Relaxed structures from a DFT study of SiH3(NMe2) adsorbed on α-cristobalite SiO2(101) with 4.9 NH2 per nm²

They can include metastable forms and reference structures, such as a clean host or a free molecule. Learned potentials proposed many of the starting structures, and made any amorphous part.

A slab (C2H33N9O56Si33), relaxed in r2SCAN+rVV10 with the first 40 atoms held:
133
Lattice="12.8567 0 0 -2.0524 12.6918 0 0 0 30" pbc="T T F"
H 7.08 2.814 5
H 3.353 5.987 5
H -0.375 9.16 5
H 8.755 12.333 5
H 1.73 0.184 5.474
H 10.859 3.357 5.474
H 7.132 6.53 5.474
H 3.405 9.703 5.474
O 5.86 1.102 6.332
O 2.133 4.275 6.332
O 11.262 7.448 6.332
O 7.535 10.621 6.332
Si 6.589 2.542 6.355
Si 2.862 5.715 6.355
Si -0.866 8.888 6.355
Si 8.264 12.061 6.355
Si 2.254 0.294 6.843
O 9.267 0.518 6.773
Si 11.383 3.467 6.843
O 5.539 3.691 6.773
Si 7.656 6.64 6.843
O 1.812 6.864 6.773
Si 3.929 9.813 6.843
O 10.941 10.037 6.773
O 0 2.816 6.898
O 9.129 5.989 6.898
O 5.402 9.162 6.898
O 1.675 12.335 6.898
Si 5.232 0.017 7.345
O 2.383 1.84 7.29
Si 1.505 3.19 7.345
O 11.512 5.013 7.29
Si 10.634 6.363 7.345
O 7.785 8.186 7.29
Si 6.907 9.536 7.345
O 4.058 11.358 7.29
O 7.806 2.577 7.414
O 4.078 5.75 7.414
O 0.351 8.923 7.414
O 9.48 12.096 7.414
Si 1.649 8.066 7.848
Si 10.779 11.238 7.85
Si 9.102 1.719 7.85
O 10.409 2.671 7.867
Si 5.376 4.892 7.852
O 6.681 5.845 7.866
O 2.954 9.019 7.865
O -0.775 12.194 7.865
O 5.271 0.657 8.822
O 1.518 3.823 8.832
O 10.672 6.997 8.824
O 6.95 10.169 8.827
O 8.887 1.152 9.349
O 1.447 7.492 9.343
O 10.583 10.666 9.349
O 5.176 4.323 9.351
Si 4.676 0.401 10.295
O 0.172 2.149 10.339
Si 0.942 3.574 10.316
O 9.316 5.326 10.33
Si 10.075 6.755 10.296
O 5.593 8.496 10.322
Si 6.354 9.922 10.301
O 1.859 11.668 10.309
O 9.046 7.947 10.642
O 5.323 11.113 10.65
O 3.645 1.59 10.655
O -0.087 4.747 10.727
Si 2.033 7.657 10.842
O 10.941 0.653 10.939
Si 9.466 1.302 10.851
Si 5.752 4.481 10.856
O 3.507 7.01 10.945
Si -1.696 10.817 10.851
O 7.229 3.838 10.964
O -0.221 10.184 10.97
O 9.587 2.85 11.31
O 5.861 6.029 11.312
O 2.141 9.206 11.292
O -1.598 12.368 11.311
O 5.878 0.429 11.375
Si 12.454 1.046 11.371
O 2.153 3.593 11.387
Si 8.746 4.236 11.384
O 11.277 6.792 11.373
Si 5.019 7.413 11.38
O 7.549 9.946 11.39
Si 1.301 10.59 11.385
Si 3.459 2.726 11.8
Si -0.28 5.94 11.82
O 1.053 6.856 11.847
Si 8.852 9.073 11.799
Si 5.123 12.245 11.799
O 8.487 0.507 11.869
O 4.769 3.679 11.865
O 10.166 10.026 11.858
N 8.95 4.895 12.947
N 5.207 8.079 12.94
N 1.514 11.253 12.938
N -0.235 1.687 12.954
H 1.35 12.252 13.04
H 12.242 2.618 13.085
H 8.751 5.886 13.065
H 5.013 9.071 13.057
N 3.207 2.006 13.325
N 8.602 8.346 13.315
N 4.86 11.511 13.314
N -0.589 5.429 13.412
H -0.878 8.43 13.374
H 2.239 1.906 13.605
H 11.326 5.111 13.612
H 7.643 8.279 13.633
H 3.884 11.399 13.569
H 12.311 1.095 13.713
H 8.572 4.378 13.728
H 4.828 7.564 13.722
H 1.095 10.753 13.722
H 0.112 4.96 13.962
H 3.796 2.266 14.099
H 9.258 8.464 14.07
H -1.71 10.717 14.103
H 5.423 11.789 14.102
Si -0.397 8.335 14.765
H 0.9 7.641 14.93
H -0.753 11.955 14.926
C -1.183 10.95 15.031
N -0.131 9.976 15.272
H 11.424 7.637 15.594
H 10.939 10.984 15.85
H 1.087 11.251 16.41
C 0.625 10.258 16.477
H 1.423 9.524 16.602
H 0.001 10.245 17.383

A slab (C2H33N9O56Si33), relaxed in r2SCAN+rVV10 with the first 40 atoms held:
133
Lattice="12.8567 0 0 -2.0524 12.6918 0 0 0 30" pbc="T T F"
H 7.08 2.814 5
H 3.353 5.987 5
H -0.375 9.16 5
H 8.755 12.333 5
H 1.73 0.184 5.474
H 10.859 3.357 5.474
H 7.132 6.53 5.474
H 3.405 9.703 5.474
O 5.86 1.102 6.332
O 2.133 4.275 6.332
O 11.262 7.448 6.332
O 7.535 10.621 6.332
Si 6.589 2.542 6.355
Si 2.862 5.715 6.355
Si -0.866 8.888 6.355
Si 8.264 12.061 6.355
Si 2.254 0.294 6.843
O 9.267 0.518 6.773
Si 11.383 3.467 6.843
O 5.539 3.691 6.773
Si 7.656 6.64 6.843
O 1.812 6.864 6.773
Si 3.929 9.813 6.843
O 10.941 10.037 6.773
O 0 2.816 6.898
O 9.129 5.989 6.898
O 5.402 9.162 6.898
O 1.675 12.335 6.898
Si 5.232 0.017 7.345
O 2.383 1.84 7.29
Si 1.505 3.19 7.345
O 11.512 5.013 7.29
Si 10.634 6.363 7.345
O 7.785 8.186 7.29
Si 6.907 9.536 7.345
O 4.058 11.358 7.29
O 7.806 2.577 7.414
O 4.078 5.75 7.414
O 0.351 8.923 7.414
O 9.48 12.096 7.414
Si 5.376 4.893 7.85
Si 9.104 1.719 7.852
O 10.408 2.673 7.866
O 6.681 5.846 7.866
Si 1.648 8.065 7.853
O 2.954 9.017 7.866
Si 10.778 11.238 7.852
O -0.774 12.192 7.865
O 5.265 0.654 8.824
O 1.528 3.834 8.822
O 10.666 7.004 8.821
O 6.944 10.173 8.824
O 8.903 1.152 9.352
O 5.172 4.331 9.351
O 1.446 7.498 9.355
O 10.58 10.669 9.353
Si 4.669 0.406 10.297
O 0.179 2.165 10.332
Si 0.945 3.589 10.301
O 9.313 5.343 10.337
Si 10.075 6.769 10.297
O 5.579 8.505 10.319
Si 6.344 9.931 10.297
O 1.853 11.672 10.321
O 9.041 7.958 10.646
O 5.313 11.122 10.646
O 3.628 1.588 10.65
O -0.094 4.771 10.67
Si 9.471 1.317 10.859
Si 5.742 4.489 10.856
Si 2.014 7.664 10.862
Si -1.711 10.835 10.861
O 10.947 0.681 10.977
O 7.221 3.859 10.967
O 3.49 7.023 10.98
O -0.236 10.195 10.986
O 9.576 2.868 11.307
O 5.84 6.037 11.324
O 2.12 9.211 11.314
O -1.604 12.386 11.305
O 5.872 0.437 11.374
Si 12.468 1.078 11.389
O 2.162 3.625 11.361
Si 8.739 4.253 11.387
O 11.287 6.81 11.364
Si 5.01 7.429 11.388
O 7.542 9.959 11.38
Si 1.285 10.598 11.391
Si 3.447 2.728 11.793
Si -0.284 5.921 11.8
Si 8.845 9.088 11.797
Si 5.12 12.257 11.795
O 8.482 0.519 11.866
O 4.76 3.682 11.86
O 1.033 6.864 11.878
O 10.154 10.042 11.87
N 5.222 8.108 12.94
N 1.505 11.267 12.945
N -0.171 1.732 12.95
N 8.946 4.907 12.951
H -0.333 2.726 13.089
H 8.761 5.898 13.083
H 5.053 9.105 13.051
H 1.368 12.266 13.074
N 3.215 2.004 13.319
N -0.554 5.197 13.326
H 3.431 5.389 13.287
N 8.591 8.347 13.314
N 4.87 11.518 13.312
H 2.236 1.814 13.518
H 11.318 5.019 13.506
H 7.615 8.251 13.574
H 3.894 11.421 13.573
H 12.344 1.212 13.744
H 8.592 4.381 13.738
H 4.846 7.607 13.733
H 1.141 10.763 13.741
H 3.617 2.534 14.087
H 5.649 5.099 14.113
H -0.14 5.65 14.128
H 9.151 8.646 14.096
H 5.425 11.83 14.094
H 2.054 4.828 14.22
C 3.014 5.34 14.297
H 2.834 6.373 14.638
C 5.274 5.111 15.142
N 3.913 4.603 15.176
H 5.353 6.144 15.519
H 5.927 4.484 15.752
H 2.032 3.242 16.331
Si 3.273 3.991 16.653
H 4.292 3.099 17.258
H 2.919 5.037 17.662

A slab (C2H33N9O56Si33), relaxed in r2SCAN+rVV10 with the first 40 atoms held:
133
Lattice="12.8567 0 0 -2.0524 12.6918 0 0 0 30" pbc="T T F"
H 7.08 2.814 5
H 3.353 5.987 5
H -0.375 9.16 5
H 8.755 12.333 5
H 1.73 0.184 5.474
H 10.859 3.357 5.474
H 7.132 6.53 5.474
H 3.405 9.703 5.474
O 5.86 1.102 6.332
O 2.133 4.275 6.332
O 11.262 7.448 6.332
O 7.535 10.621 6.332
Si 6.589 2.542 6.355
Si 2.862 5.715 6.355
Si -0.866 8.888 6.355
Si 8.264 12.061 6.355
Si 2.254 0.294 6.843
O 9.267 0.518 6.773
Si 11.383 3.467 6.843
O 5.539 3.691 6.773
Si 7.656 6.64 6.843
O 1.812 6.864 6.773
Si 3.929 9.813 6.843
O 10.941 10.037 6.773
O 0 2.816 6.898
O 9.129 5.989 6.898
O 5.402 9.162 6.898
O 1.675 12.335 6.898
Si 5.232 0.017 7.345
O 2.383 1.84 7.29
Si 1.505 3.19 7.345
O 11.512 5.013 7.29
Si 10.634 6.363 7.345
O 7.785 8.186 7.29
Si 6.907 9.536 7.345
O 4.058 11.358 7.29
O 7.806 2.577 7.414
O 4.078 5.75 7.414
O 0.351 8.923 7.414
O 9.48 12.096 7.414
Si 1.649 8.066 7.849
Si 9.104 1.719 7.851
O 10.409 2.672 7.866
Si 5.376 4.892 7.852
O 6.681 5.845 7.865
O 2.954 9.019 7.866
Si 10.777 11.238 7.852
O -0.774 12.191 7.865
O 5.269 0.649 8.826
O 1.538 3.825 8.826
O 10.669 7 8.824
O 6.94 10.178 8.822
O 1.444 7.499 9.349
O 8.9 1.153 9.352
O 5.171 4.329 9.353
O 10.572 10.673 9.353
Si 4.663 0.414 10.296
O 0.166 2.168 10.331
Si 0.938 3.589 10.3
O 9.296 5.344 10.329
Si 10.067 6.766 10.297
O 5.571 8.508 10.309
Si 6.336 9.933 10.293
O 1.832 11.687 10.327
O 3.638 1.614 10.632
O -0.088 4.785 10.65
O 9.041 7.962 10.641
O 5.307 11.128 10.645
Si 9.463 1.321 10.86
Si 5.738 4.497 10.86
Si 2.013 7.669 10.852
Si -1.723 10.837 10.861
O 10.938 0.68 10.983
O 7.213 3.857 10.978
O 3.485 7.027 10.981
O -0.249 10.194 10.981
O 9.571 2.872 11.306
O 5.837 6.045 11.312
O 2.113 9.218 11.307
O -1.612 12.389 11.307
O 5.858 0.436 11.384
Si 12.459 1.081 11.39
O 2.139 3.615 11.383
Si 8.733 4.257 11.389
O 11.268 6.792 11.378
Si 5.008 7.438 11.391
O 7.534 9.96 11.377
Si 1.271 10.6 11.388
Si 3.442 2.737 11.789
Si -0.288 5.92 11.795
Si 8.836 9.088 11.796
Si 5.112 12.259 11.796
O 8.471 0.526 11.866
O 4.752 3.69 11.865
O 1.023 6.874 11.865
O 10.143 10.046 11.872
N 8.946 4.918 12.949
N 5.212 8.114 12.939
N 1.48 11.261 12.95
N -0.183 1.743 12.951
H 5.075 9.118 13.032
H -0.371 2.735 13.073
H 8.754 5.91 13.071
H 1.293 12.253 13.068
N 3.183 1.996 13.302
N -0.532 5.191 13.318
H 2.971 5.737 13.34
N 8.578 8.343 13.308
N 4.865 11.526 13.314
H 2.212 1.913 13.582
H 11.35 5.085 13.582
H 7.602 8.23 13.563
H 3.895 11.414 13.585
H 12.308 1.226 13.737
H 8.58 4.401 13.735
H 4.783 7.637 13.73
H 1.103 10.747 13.733
H 3.781 2.221 14.079
H 0.026 5.503 14.097
H 2.188 7.902 14.091
H 9.134 8.633 14.097
H 5.442 11.799 14.093
H 4.145 4.845 14.31
C 3.253 5.472 14.364
H 2.433 4.872 14.789
N 3.529 6.676 15.139
C 2.424 7.621 15.122
H 1.509 7.207 15.574
H 2.693 8.527 15.671
H 5.745 5.788 16.158
Si 4.528 6.548 16.535
H 4.873 7.924 16.97
H 3.899 5.847 17.696

A slab (C2H33N9O56Si33), relaxed in r2SCAN+rVV10 with the first 40 atoms held:
133
Lattice="12.8567 0 0 -2.0524 12.6918 0 0 0 30" pbc="T T F"
H 7.08 2.814 5
H 3.353 5.987 5
H -0.375 9.16 5
H 8.755 12.333 5
H 1.73 0.184 5.474
H 10.859 3.357 5.474
H 7.132 6.53 5.474
H 3.405 9.703 5.474
O 5.86 1.102 6.332
O 2.133 4.275 6.332
O 11.262 7.448 6.332
O 7.535 10.621 6.332
Si 6.589 2.542 6.355
Si 2.862 5.715 6.355
Si -0.866 8.888 6.355
Si 8.264 12.061 6.355
Si 2.254 0.294 6.843
O 9.267 0.518 6.773
Si 11.383 3.467 6.843
O 5.539 3.691 6.773
Si 7.656 6.64 6.843
O 1.812 6.864 6.773
Si 3.929 9.813 6.843
O 10.941 10.037 6.773
O 0 2.816 6.898
O 9.129 5.989 6.898
O 5.402 9.162 6.898
O 1.675 12.335 6.898
Si 5.232 0.017 7.345
O 2.383 1.84 7.29
Si 1.505 3.19 7.345
O 11.512 5.013 7.29
Si 10.634 6.363 7.345
O 7.785 8.186 7.29
Si 6.907 9.536 7.345
O 4.058 11.358 7.29
O 7.806 2.577 7.414
O 4.078 5.75 7.414
O 0.351 8.923 7.414
O 9.48 12.096 7.414
Si 5.376 4.893 7.85
Si 9.104 1.719 7.852
O 10.408 2.672 7.866
O 6.681 5.845 7.866
Si 1.649 8.065 7.851
O 2.953 9.019 7.865
Si 10.777 11.238 7.852
O -0.774 12.191 7.865
O 5.267 0.651 8.825
O 1.54 3.824 8.826
O 10.667 6.998 8.825
O 6.94 10.177 8.822
O 8.9 1.155 9.353
O 5.17 4.327 9.35
O 1.447 7.498 9.351
O 10.573 10.673 9.353
Si 4.662 0.417 10.296
O 0.162 2.172 10.332
Si 0.937 3.592 10.299
O 9.288 5.347 10.331
Si 10.063 6.768 10.297
O 5.564 8.515 10.313
Si 6.335 9.938 10.294
O 1.828 11.693 10.327
O 3.638 1.619 10.635
O -0.088 4.791 10.643
O 9.039 7.965 10.64
O 5.309 11.136 10.642
Si 9.462 1.323 10.861
Si 5.736 4.497 10.855
Si 2.013 7.671 10.857
Si -1.722 10.839 10.862
O 10.937 0.683 10.985
O 7.209 3.855 10.98
O 3.487 7.031 10.984
O -0.248 10.197 10.984
O 9.57 2.875 11.306
O 5.839 6.045 11.31
O 2.116 9.222 11.302
O -1.612 12.391 11.306
O 5.857 0.441 11.383
Si 12.458 1.083 11.391
O 2.135 3.618 11.385
Si 8.729 4.257 11.389
O 11.264 6.791 11.379
Si 5.01 7.44 11.393
O 7.535 9.965 11.376
Si 1.273 10.603 11.388
Si 3.439 2.742 11.791
Si -0.289 5.922 11.792
Si 8.835 9.092 11.794
Si 5.111 12.264 11.796
O 8.47 0.531 11.868
O 4.746 3.701 11.865
O 1.019 6.879 11.866
O 10.143 10.049 11.872
N 5.235 8.1 12.943
N 1.489 11.262 12.948
N -0.181 1.744 12.951
N 8.938 4.917 12.95
H -0.369 2.736 13.075
H 8.747 5.908 13.079
H 5.053 9.093 13.066
H 1.296 12.252 13.075
N 3.189 2.002 13.307
N -0.541 5.181 13.309
H 3.308 5.568 13.295
N 8.575 8.345 13.306
N 4.863 11.529 13.313
H 2.219 1.911 13.585
H 11.339 5.076 13.564
H 7.595 8.247 13.557
H 3.892 11.417 13.584
H 12.314 1.225 13.738
H 8.592 4.392 13.74
H 4.893 7.575 13.746
H 1.142 10.738 13.738
H 3.78 2.257 14.082
H 5.556 5.045 14.05
H 0.012 5.479 14.097
H 9.128 8.643 14.095
H 5.441 11.797 14.093
C 3.002 5.755 14.328
H 2.258 6.553 14.306
H 2.529 4.834 14.703
C 5.24 5.199 15.086
N 4.149 6.161 15.133
H 4.953 4.219 15.498
H 6.094 5.571 15.656
H 2.962 8.192 16.223
Si 3.873 7.073 16.567
H 5.184 7.58 17.041
H 3.248 6.307 17.688
